DFT results

A C atom (in C12H29HfO4; bonded to H, O and 2 C; C-O 1.46 Å, C-C 1.51 to 1.52 Å) of reacted Hf(OiPr)4 (turned into C12H29HfO4 (with H from the slab, on O)) on silanol-terminated SiO2 (α-cristobalite, (101) face) with 4.9 single ≡Si–OH sites per nm² (coverage 0.61 per nm²) was studied in r2SCAN ΔSCF on r2SCAN+rVV10 geometries (remark: its lab check passed, but had no case like this; other products may be lower), where its C 1s core-electron binding energy (CEBE) from the adsorbate-free substrate's vacuum level on a scale anchored to one measured line equals 292.07 eV.